First-principles data

According to r2SCAN on r2SCAN+rVV10 geometries, a C atom (in C10H12HfLaO3; bonded to H, 2 C and La; one of 10 alike) of the adsorbed product of the step Hf-O-H* + LaCp3 → Hf-O-La(C5H5)2* + CpH (earlier: HfCl4 binds at O-H and loses Cl as HCl, then H2O replaces the grafted group's Cl with OH, releasing HCl (three times)) on α-cristobalite SiO2 (101) with silanol number αOH = 4.9 nm⁻² (single silanols) (adsorption density 0.61 nm⁻²) (remark: the product may have lower forms; less sure, as electrons probably drifted into a level that the hole pulls down) has a Bader charge of C with the core hole (hole charge included) of -1.28 e and a change in adsorbate Bader electron population from the ground state to the core-hole state (overestimates electron transfer) of 0.07.